Simulation summary

With r²SCAN+U, we obtain for the (101̄1) face of Sr₃YCoO₆ (R3̄c) (top layer a half-occupied layer of O, then Co and, on the other side, top layer a half-occupied layer of O, then O and Sr) a mean specific surface energy of 1.60 J/m2 and an average tensile surface stress (τ_11 + τ_22)/2 of -0.2 N/m.

Calculations on the (111) face of Co₃Ga (Fm3̄m) (top layer a half-occupied layer of Co, then Co and Co and, on the other side, top layer a half-occupied layer of Co, then Ga) with r2SCAN meta-GGA yield a mean specific surface energy of 2.22 J/m2 and an average tensile surface stress (τ_11 + τ_22)/2 of 1.8 N/m.

With r2SCAN meta-GGA, we obtain for the (201̄) face of Y₄Ni₆Al₂₃ (C2/m) (top layer Al, then Al and Al) a mean specific surface energy of 1.57 J/m2 and an average tensile surface stress (τ_11 + τ_22)/2 of 1.6 N/m.

With r2SCAN meta-GGA, we obtain for the (211) face of PtSnO₄ (I4₁md) (top layer O, then Pt, O, O and Sn) a mean specific surface energy of 1.91 J/m2, an offset of the empty surface band minimum below the bulk CBM of 0.88 eV and an average tensile surface stress (τ_11 + τ_22)/2 of 0.5 N/m.

Calculations on the (001) surface of InGa7N8 (Cm) (ending in Ga2N2 over N and, on the other side, ending in Ga2N2 over InGaN2) with r2SCAN meta-GGA yield a mean specific surface energy of 1.77 J/m2, an occupied surface-state level above the bulk VBM of 0.42 eV and an average tensile surface stress (τ_11 + τ_22)/2 of -1.5 N/m.

With r2SCAN meta-GGA, we obtain for the (0001) face of TiCrAs₂ (P3̄m1) (top layer 2 Cr, then As and, on the other side, top layer As, then As and 2 Ti) a mean specific surface energy of 1.76 J/m2 and an average tensile surface stress (τ_11 + τ_22)/2 of 0.1 N/m.

Calculations on the (100) face of C15 TiCr₂ (top layer Ti, then 2 Cr and, on the other side, top layer 2 Cr, then Ti) with r2SCAN meta-GGA yield a mean specific surface energy of 3.36 J/m2 and an average tensile surface stress (τ_11 + τ_22)/2 of 2.5 N/m.

Calculations on the (001) face of Ho₃Ag₄Sn₄ (Immm) (top layer a half-occupied layer of Ho, then 2 Ag and, on the other side, top layer a half-occupied layer of Ho, then HoSn₂) with r2SCAN meta-GGA yield a mean specific surface energy of 1.13 J/m2 and an average tensile surface stress (τ_11 + τ_22)/2 of 0.6 N/m.

Calculations on the (001) face of Hf₂NiRuSb₂ (I4̄2d) (top layer NiRu, then Hf₂Sb₂ and, on the other side, top layer Hf₂Sb₂, then NiRu) with r2SCAN meta-GGA yield a mean specific surface energy of 1.98 J/m2 and an average tensile surface stress (τ_11 + τ_22)/2 of 1.4 N/m.

With r2SCAN meta-GGA, we obtain for the (001) face of Sc₅Zr₄N₁₀ (C2/m) (top layer ScN, then ScN and ScN and, on the other side, top layer ScN, then ScN and N) a mean specific surface energy of 2.00 J/m2 and an average tensile surface stress (τ_11 + τ_22)/2 of 0.7 N/m.

Calculations on the (101) face of CaAu₂Si₂ (I4/mmm) (top layer Au, then Si and, on the other side, top layer Ca, then Au) with r2SCAN meta-GGA yield a mean specific surface energy of 0.99 J/m2 and an average tensile surface stress (τ_11 + τ_22)/2 of 0.9 N/m.

Calculations on the (101) face of BaAl₂Si₂ (Pnma) (top layer Si, then Ba and, on the other side, top layer Al, then Si, Si, Al and Si) with r2SCAN meta-GGA yield a mean specific surface energy of 1.00 J/m2 and an average tensile surface stress (τ_11 + τ_22)/2 of 0.4 N/m.